DFT results

Task: estimate the HSE06@PBE result for the (11-20) surface plane of trigonal GaAl2P3 (space group P3m1) (5.8-Å-thick slab).
Answer: ionization energy 6.1 eV